Calculations on a surface Ti atom (bonded to 5 N, and to Si of the adsorbate; level with the adsorbate-free surface's top heavy atom) beside intact adsorbed SiH2I2 on clean TiN(100) (coverage 0.86 per nm²) with RPBE ΔSCF on r²SCAN+rVV10 geometries (remark: its lab check passed, but had no case like this; partly dissociated, with a bond stretched by over 18%; its calibration, in a metal, may not carry over) yield a core-level Ti 2p3/2 binding energy (from the Fermi level, calibrated to one measured line) of 454.82 eV.

With r²SCAN ΔSCF on r²SCAN+rVV10 geometries, we obtain for a surface Ti atom (bonded to 8 Si, and to N of the adsorbate; 0.1 Å above the adsorbate-free surface's top heavy atom) beside intact adsorbed HNMe2 on pristine C54 TiSi₂(001) (coverage 0.64 per nm²) (remark: its lab check passed, but had no case like this; the thin slab distorts; the surface is metastable, as it has a lower form; its calibration, in a metal, may not carry over) a core-level Ti 2p3/2 binding energy (from the Fermi level, calibrated to one measured line) of 454.05 eV.